formula  symmetry  system  method  strain along the (0001) plane normal [%]
Ge2 Sc2 Te5  P-3m1  -1.5% biaxial strain in the (0001) plane  rev-vdW-DF2  1.097